First-principles data

At the PET-OMAD-S (machine-learned potential) level, tetragonal CuZr4Hf (P4/mmm) (on the lattice of HfZr4Ag) shows a minimum optical phonon frequency ω_min at the Γ point (imaginary modes negative) of 53.85 cm-1. According to PBEsol, monoclinic Al5N3As2 (Cm) has a minimum optical phonon frequency ω_min at the Γ point (imaginary modes negative) of 81.90 cm-1. According to r2SCAN, SrMg2As2O8 (R-3) has a minimum optical phonon frequency ω_min at the Γ point (imaginary modes negative) of 62.47 cm-1, an ε∞ (isotropic average) of 3.015, a directionally averaged long-wavelength refractive index of 1.736 and a ne − no of -0.015. According to PET-OMat-S (machine-learned potential), rhombohedral Pb4SSe3 (R-3m) has a minimum optical phonon frequency ω_min at the Γ point (imaginary modes negative) of 26.71 cm-1.